| Crystal | Symmetry | System | Method | Remark | Result |
|---|---|---|---|---|---|
| ferroelectric orthorhombic hafnium oxide | - | substitutional C impurity at the O site ($\mathrm{C_{O}}$), on the O site with 4 Hf neighbours at a mean 2.18 Å, net spin 1 μB at charge +5 and 0 μB at charge +4 | r2SCAN | it has rearranged away from the named sites; one charge is never the lowest (negative U); an unsure charge correction; a lower structure may be missing; from an extrapolated curve; such barriers missed their lab check, and real ones can be far lower | classical electron capture barrier at charge +5 from the configuration coordinate diagram 1.52 eV |
| bixbyite indium oxide | Ia$\bar{3}$ | substitutional Mo impurity at the In site adjacent to a vacancy on the In sublattice ($\mathrm{Mo_{In}}$–$\mathrm{V_{In}}$), on the In site with 6 O neighbours at a mean 2.18 Å and the In site with 6 O neighbours at a mean 2.19 Å, net spin 1 μB at charge +1 and 0 μB at charge 0 | DD-r²SCAN | one charge is never the lowest (negative U); the host also self-traps holes; from an extrapolated curve; such barriers missed their lab check, and real ones can be far lower | classical activation energy for hole capture at charge 0, from the CC diagram 0.07 eV |
| aluminum nitride | - | substitutional Ir impurity at the Al site ($\mathrm{Ir_{Al}}$), net spin 0 μB at charge +2 and 1 μB at charge +1 | r2SCAN | such barriers missed their lab check, and real ones can be far lower | classical activation energy for hole capture at charge +1, from the CC diagram 0.08 eV; hole capture barrier from Marcus theory (initial charge state +1) 0.07 eV |
| alpha-alumina | - | substitutional Be impurity at the Al site ($\mathrm{Be_{Al}}$), net spin 1 μB at charge 0 and 0 μB at charge -1 | r2SCAN | from an extrapolated curve; such barriers missed their lab check, and real ones can be far lower | classical activation energy for hole capture at charge -1, from the CC diagram 0.02 eV; hole capture barrier from Marcus theory (initial charge state -1) 0.05 eV |